Crystal	Symmetry	Case	Theory	Remark	Result
reaction Rh(MeCp)(chd)* → Rh(chd)* + (MeCp)* on Rh(100)	-	chd: 1,3-cyclohexadiene	RPBE//rev-vdW-DF2	an adsorbed state has a lower form, perhaps behind a barrier; the path may rise further; only an estimate, as no saddle converged; the reactant is unbound in this method, so this means little	activation barrier from the adsorbed reactant 0.21 eV
bixbyite Y2O3	-	O-site N complexed with O-site N (N_{O}–N_{O}), charge -1, spin 1/2, about C2 symmetry, nucleus: Y with 5 O at 2.24 to 2.37 Å and 1 N at 2.28 Å, 2.28 Å from the atom with the most spin, mean of 2 alike	HSE	this charge is never the stable one; the isotropic part lacks core polarization	principal ⁸⁹Y hyperfine value (smallest in size) 3.43 MHz; principal ⁸⁹Y hyperfine value (middle in size) 4.17 MHz; principal ⁸⁹Y hyperfine value (largest in size) 4.48 MHz
C_O with added H near the a-Al2O3/a-In3GaZn2O8 interface	-	2.3 Å from interface 1 on the amorphous In3GaZn2O8 side	r²SCAN	one site in one model; one charge is only metastable; the passivant doesn't stay bonded at the defect; includes a wider rearrangement of the stack; an unsure charge correction; its depth differs with its charge; the same calculation in HSE06 missed its lab check	transition level above valence band of amorphous In3GaZn2O8 (+5/+4) 3.17 eV
the reaction Ti(CH3)Cl2* → Ti(CH3)Cl* + Cl* on Si-terminated C49-TiSi2(021) (axes a < c < b)	-	-	optB88-vdW//rev-vdW-DF2	this method puts whole depositions too far uphill; the surface itself rearranges	reaction energy (each species adsorbed separately) -0.16 eV
clean Cu2O(111) slab	-	Cl atom (in C3H7Cl2Si; bonded to Si, and to Cu of the surface) of reacted Si(nPr)Cl3 (split into C3H7Cl2Si (on Cu and O) and Cl (on Cu)), surface coverage 0.81 nm⁻²	PBEsol ΔSCF on r2SCAN+rVV10 geometries	not checked against measurements; another termination may be more stable; the surface is metastable, as it has a lower form; includes a rearrangement of the slab; other products may be lower	core-level Cl 2p3/2 binding-energy shift (relative to Cl bonded to Si in gaseous Si(nPr)Cl3) -0.58 eV
Co adsorbed on free-standing monolayer 1T-SnS2	-	-	HSE	such sites, shapes and spins missed their lab check	height of the Co atom above the sheet's outer atomic plane (charge +1) 0.44 Å; Bader charge of the Co atom (charge +1) 0.68 e; net spin moment (charge 0) 3 μB; distance from the Co atom to its nearest neighbour, S (charge 0) 2.30 Å; height of the Co atom above the sheet's outer atomic plane (charge 0) 0.39 Å; Bader charge of the Co atom (charge 0) 0.76 e
gallium–oxygen bond rupture by H2O2 in water, with the oxygen–oxygen bond preserved, for the Ga(OH)2(H2O)–OSi(OH)3 cluster representing gallium silicate	-	3 additional explicit waters, etchant concentration 1 mol/L, via initial coordination of the entering group to the metal	LC-ωPBE-D3(BJ)/SMD//B3LYP-D4	this method missed its lab check; the change with temperature is unreliable; the metal has fewer neighbors than in many solids, so may react far more easily than its film; the metal may hold too few waters; ωB97M-V's barriers on metals are below measured ones; forms with a further bridge, which can be much lower, were left out	log10 of the Eyring rate per bond in s⁻¹ (80 °C, 1 mol/L of etchant) 4.1
the reactant complex of the gas-phase protolysis Pt(CH3)(cod)(OH) + H2O → Pt(cod)(OH)2 + CH4	-	singlet; cod: 1,5-cyclooctadiene	ωB97X-D3(BJ)	-	H-C distance (bond that the reaction forms) 4.47 Å; H-C Mayer bond order (bond that the reaction forms) 0.00
reaction Co(Cp)* + H* → Co* + CpH* on Co/Si-terminated CoSi2(110)	-	-	harmonic transition-state theory on optB88-vdW//rev-vdW-DF2	the same calculation in rev-vdW-DF2 missed its lab check on barriers; the saddle is only one stage's, and another may be higher; DFT didn't follow the whole path	log10 of the forward rate constant in s⁻¹ (200 °C, per site at unit coverages) 4.8; log10 of the forward rate constant in s⁻¹ (300 °C, per site at unit coverages) 6.5; log10 of the forward rate constant in s⁻¹ (400 °C, per site at unit coverages) 7.6; log10 of the backward rate constant in s⁻¹ (300 °C, per site at unit coverages) 1.3
TaSi2	No. 180	diffusion of interstitial S, resting state: S_Si + kicked-out Si, values at the highest TS for 3D diffusion, S coordination: 4 Si + 2 Ta, off-lattice host Si	r²SCAN	rough, from a coarse k-mesh	relaxation volume 19.1 Å³
alpha-Al2O3	R-3c	Mg on Al's site next to a vacancy of O, net spin 1 μB at charge 0 and 0 μB at charge -1	r²SCAN	such barriers missed their lab check, and real ones can be far lower	classical capture barrier from the configuration-coordinate curves (electron capture at charge 0) 0.54 eV; Marcus capture barrier (electron capture at charge 0) 0.44 eV; Marcus capture barrier (hole capture at charge -1) 0.88 eV
Pd2Si	No. 189	Si-site Be (Be_{Si}), lowest-energy inequivalent site, rich limits bounded by the elemental phases or spontaneous vacancy formation, competing compounds not considered	optB86b-vdW on r2SCAN geometries	not checked against measurements	solution energy (Pd-rich, Be from bulk Be) -1.30 eV; solution energy (Si-rich, Be from bulk Be) 0.72 eV
IrSi	Pnma	Zn migration by the vacancy mechanism, on Si's site, paired with a vacancy of Si, axes b < a < c	RPBE on r2SCAN geometries	the same calculation in r2SCAN missed its lab check	activation energy of diffusion at a fixed vacancy concentration 0.71 eV
a-InZnO (In:Zn = 5:1)	-	O atom (bonded to 3 In and 1 Zn at 2.04 to 2.22 Å), defect-free, melt-quenched sample 5	LAK on r2SCAN geometries	such values missed their lab check; a learned potential made the glass; the sign means little, as η is near 1	quadrupole coupling C_Q of ¹⁷O 2.13 MHz
the reaction Hf(CH3)Cp2* → Hf(CH3)(Cp)* + (Cp)* on Si-terminated HfSi(210) (axes b < c < a)	-	-	rev-vdW-DF2	this method puts whole depositions too far uphill	reaction energy (each species adsorbed separately) -0.55 eV
Ti_Sc at the Σ3 (112)[1-10] STGB in L1₂ Al3Sc	-	with 1.22 solute atoms per square nanometre	LAK + Landauer transport	the same calculation in r2SCAN missed its lab check on pure metals' clean boundaries; may not be converged	specific resistance added to the clean boundary's 0.040 fΩ m²; specific resistance 1.81 fΩ m²; mean electron reflection probability 50.5 %; Landauer conductance per area 0.2782 ×10¹⁵ S/m²
substitutional N on the O site near the interface of Al2O3 on Al0.25Ga0.75N(0001)	-	N-face (000-1) Al0.25Ga0.75N/a-Al2O3 interface 2, site 1.7 Å into the Al2O3, bonded to 3 Al	r²SCAN	one site in one model; the defect moves or rebonds away from this site; the same calculation in HSE06 missed its lab check	effective correlation energy U (charge 0) 1.08 eV
β-Ga2O3	C2/m	Al on Ga's site next to Ca on Ga's site, charge 0, spin 1/2, on the Ga site with 6 O at a mean 2.00 Å and the Ga site with 6 O at a mean 2.00 Å, about C1 symmetry, nucleus: Ga with 4 O at 1.79 to 1.88 Å, 3.37 Å from the atom with the most spin	PBEsol on HSE06 geometries	the isotropic part lacks core polarization	isotropic ⁶⁹Ga hyperfine coupling a -16.7 MHz; axial ⁶⁹Ga hyperfine coupling b (A∥ = a + 2b) 0.61 MHz
cubic diamond (C)	-	B at a substitutional site complexed with Ge at a substitutional site (B_{C}–Ge_{C}), charge 0, spin 1/2, about C3v symmetry, nucleus: C with 4 C at 1.52 to 1.55 Å, 5.35 Å from the atom with the most spin, mean of 3 alike	DD-PBE0 on HSE06 geometries	-	isotropic ¹³C hyperfine coupling a 3.29 MHz; axial ¹³C hyperfine coupling b (A∥ = a + 2b) 1.00 MHz; net spin on the atom (in its Voronoi cell) 0.006 electrons
N_O defect near the interface between amorphous Al2O3 and the amorphous InGa3Zn2O8 beneath it	-	1.1 Å into the amorphous InGa3Zn2O8 from interface 1, at a site bonded to 2 Ga + 1 In, Fermi level at the VBM of amorphous InGa3Zn2O8, against N2 molecules and O2 molecules	r²SCAN	one site in one model; not checked against measurements	formation energy (charge 0) 4.49 eV; formation energy (charge -1) 5.21 eV
AlN	-	N interstitial (N_{i}), overall spin moment 0 μB when the defect charge is +3, 1 μB when it is +2	HSE	such values missed their lab check	relaxation energy (charge +3, from the geometry of charge +2) 1.12 eV; Huang Rhys factor (charge +3, from the geometry of charge +2) 15; effective phonon energy (charge +3, along the +3/+2 configuration coordinate) 72 meV; relaxation energy (charge +2, from the geometry of charge +3) 1.71 eV; Huang Rhys factor (charge +2, from the geometry of charge +3) 19; effective phonon energy (charge +2, along the +3/+2 configuration coordinate) 87 meV
(10-10) face of beta-Si3N4 bearing 4.5 NH2 and 4.5 NH species per square nanometre	-	surface N atom (bonded to 2 H, and to O of the adsorbate; donating an H bond to N; 0.6 Å above the adsorbate-free surface's top heavy atom) beside reacted O3 (split into H2NO (with NH2 from the slab, with no bond to the surface) and O2 (on Si)), surface coverage 0.76 nm⁻²	PBEsol ΔSCF on r2SCAN+rVV10 geometries	its lab check passed, but had no case like this; other products may be lower; less sure, as electrons probably drifted into a level that the hole pulls down	core-level N 1s binding energy (from the vacuum level of the adsorbate-free surface, calibrated to one measured line) 405.08 eV; core-level N 1s binding-energy shift (relative to the substrate's own line) 3.61 eV
amorphous InGaZnO4 (a-InGaZnO4)	-	In atom (neighbours O at 2.12, 2.26 and 2.49 Å; H at 1.88 Å; nearest metal Ga at 2.87 Å; 1.88 Å from the defect) with the most spin in its sphere at an O vacancy with one H 2.7 Å away (charge 0; as H on metal; the missing O was bonded to 1 In, 1 Ga and 1 Zn; the metals nearest to the vacant site are In at 2.0 Å, Zn at 2.1 Å, Zn at 2.3 Å, Zn at 3.1 Å and In at 3.2 Å)	LAK on r2SCAN geometries	a learned potential made the glass; the structure isn't a minimum in HSE06; it may ionize in a larger cell; this form is never the stable one in HSE06	net s spin on the atom (in its PAW sphere) 0.161 electrons; net p spin on the atom (in its PAW sphere) 0.067 electrons; net d spin on the atom (in its PAW sphere) -0.005 electrons
ZnO	-	Zn-site Ru (Ru_{Zn}), +2 charge state, 1 × 10²⁰ defects per cm³, excluding phonon scattering by free carriers	r2SCAN + T-matrix and Boltzmann transport	this method missed its lab check on dopants that give free carriers; the defect's scattering is probably a little low	lattice thermal conductivity at 300 K (perpendicular to c) 27.8 W/(m K); lattice thermal conductivity at 300 K (along c) 25.7 W/(m K)
single Ti-for-Mo substitution 2.3 Å deep in the Mo/Si-terminated (110) slab of tetragonal MoSi2	-	-	r2SCAN+rVV10 on rescaled rev-vdW-DF2 geometries	the same calculation in rev-vdW-DF2 missed its lab check on pure metals	substitution energy (Ti taken from solid Ti, Mo returned to solid Mo) 0.36 eV; segregation energy (from the like site 4.6 Å deep, negative if this site is favored) -0.08 eV
amorphous In-Ga-Zn-O (In:Ga:Zn = 3:2:1)	-	H atom (neighbours Zn at 1.73 Å (which has 4 O), In at 1.99 Å (4 O); nearest O at 2.51 and 2.57 Å) at interstitial H (charge -1; as H on metal; nearest metals Zn at 1.7 Å, In at 2.0 Å, Ga at 3.0 Å, In at 3.3 Å and Zn at 3.4 Å)	LAK on r2SCAN geometries	such values missed their lab check, which had only other elements; a learned potential made the glass; usually not the lowest form at this charge; includes a lasting rearrangement of the glass	quadrupole coupling C_Q of ²H 0.065 MHz; field-gradient asymmetry η 0.05
CH3CH2OH* → CH3CHOH* + H* on Ru(0001) precovered with 1.3 hfac nm⁻²	-	1.59 nm² cell, hfac: hexafluoroacetylacetonate	harmonic transition-state theory on RPBE//rev-vdW-DF2	-	log10 of the forward rate constant in s⁻¹ (200 °C) 2.9; log10 of the forward rate constant in s⁻¹ (300 °C) 4.6; log10 of the forward rate constant in s⁻¹ (400 °C) 5.8; log10 of the backward rate constant in s⁻¹ (300 °C, per site at unit coverages) 7.0
aqueous Ge-Si scission with HF2⁻ as the etching species (GeH2(SiH3)-SiH3 cluster for SiGe)	-	1 M etchant, +6 explicit H2O, direct reaction, no adduct formed	B3LYP-D4/C-PCM	this method missed its lab check; ωB97M-V's barriers for Ge and SiGe are far above those from measured etch rates	Gibbs energy rise at 25 °C (between the two points that set ωB97M-V's barrier) 170.0 kJ/mol
zinc-blende ZnS(110), with one H2S for each top Zn, a third of them split into SH and H	-	reacted EtSH (bonded to the surface, from which H2S came loose), coverage 0.82 per nm²	r2SCAN on r2SCAN+rVV10 geometries	the surface is metastable, as it has a lower form; other products may be lower	shift of the vacuum level by the adsorbate (relative to the adsorbate-free surface) -0.16 eV
hydroxylated rutile SnO2(110), 4.7 OH_t and 4.7 OH_b per nm²	-	O atom (in CHO2; bonded to C; accepting an H bond from O) of the adsorbed product of the step OH* + HCOOH → O2CH* + H2O, surface coverage 0.78 nm⁻²	r2SCAN+rVV10	the product may have lower forms	bond length O-C 1.23 Å; hydrogen-bond length from H to its acceptor (accepted from O) 1.46 Å; height above the adsorbate-free surface's top heavy atom 1.2 Å
MoP	No. 187	freestanding nanowire (growth direction [0001], diameter 2.05 nm), 73 atoms/cell, cell formula Mo37P36, 300 K, I ∥ wire axis, site-projected within atomic spheres	r²SCAN	magnetic here, unlike the bulk, perhaps spuriously; functionals differ widely on its moments; its moments gain little, and may vanish with more k-points	share of the ballistic conductance (on the undercoordinated atoms) 39.0 %
Pb	No. 225	mode I cleavage on (111), cleaved between atomic layers spaced 2.88 Å apart	r²SCAN	-	rigid separation energy (at a rigid opening of 0.15 Å) 0.019 J/m²; rigid separation energy (at a rigid opening of 0.3 Å) 0.054 J/m²; rigid separation energy (at a rigid opening of 0.45 Å) 0.104 J/m²; rigid separation energy (at a rigid opening of 0.6 Å) 0.162 J/m²; rigid separation energy (at a rigid opening of 0.65 Å) 0.182 J/m²; rigid separation energy (at a rigid opening of 0.8 Å) 0.242 J/m²